Calculations on Al₁₂Si(532) surface [Im3̄] with r2SCAN yield a specific surface energy of 0.93 J m-2.
With r²SCAN+rVV10, we obtain for CdZn₂Se₃(310) surface [Cmc2₁] a specific surface energy of 0.48 J m-2.
With r2SCAN, we obtain for Y₃Mg₂Pd₃(0001) surface [P6₃/mcm] a specific surface energy of 1.08 J m-2.
With r2SCAN, we obtain for MnFe₄(115) surface [Fmmm] a specific surface energy of 2.21 J m-2.
Calculations on MnZnGe(001) surface [P4/nmm] with r2SCAN yield a specific surface energy of 0.92 J m-2.
Calculations on ordered ThMg₁.₅Cd₀.₅(112̄2) surface [P6₃/mmc] with r²SCAN+rVV10 yield a specific surface energy of 1.22 J m-2.
With r²SCAN+rVV10, we obtain for PdSiS₃(001) surface [C2/m] a specific surface energy of 0.15 J m-2.
Calculations on PbTi₂SnO₆(113) surface [Amm2] with r2SCAN yield a specific surface energy of 0.78 J m-2.